Computed values

r2SCAN+rVV10 shifted to the HSE06 gap run on In3SbTe6 (P21/m) finished: calculated onset above band gap = 0.35 eV, onset of direct absorption at 10 per μm = 1.19 eV, direct absorption at 589 nm = 50 per μm, efficiency of an ideal solar cell 0.5 μm thick by direct absorption = 7.2 %
HSE06 run on Cs2CdNiF6 (Fm-3m, no. 225) finished: sizes of the largest moments within atomic spheres (Ni) = 1.77 μB
r2SCAN run on ZrMn2Al5 (I4/mmm, no. 139) finished: states at the Fermi level per eV per atom of its element (Zr 4d) = 0.40, states at the Fermi level per eV per atom of its element (Mn 3d) = 0.68, states at the Fermi level per eV per atom of its element (Al 3p) = 0.11
r2SCAN run on BaCrS2 (P4/nmm) finished: interband ε2 (0.5 eV) = 4.6, interband ε2 (0.75 eV) = 3.3, interband ε2 (1 eV) = 7.2, interband ε2 (1.25 eV) = 8.2, interband ε2 (1.5 eV) = 2.8, interband ε2 (2 eV) = 1.4